HSE06 on r2SCAN geometries gives an In atom (neighbours O at 2.06, 2.06, 2.11 and 2.14 Å; nearest metal Ga at 3.02 Å; 2.18 Å from the defect) at an O vacancy (charge +1; the missing O was bonded to 3 In; nearest metals In at 1.9 Å, In at 2.0 Å, In at 2.2 Å, Zn at 3.1 Å and In at 3.2 Å) in amorphous form of InGaZnO4 (remark: a learned potential made the glass; it may ionize in a larger cell; this form is never the stable one in HSE06) a net s spin on the atom (in its PAW sphere) of 0.009 electrons, a net p spin on the atom (in its PAW sphere) of 0.004 electrons and a net d spin on the atom (in its PAW sphere) of 0.003 electrons.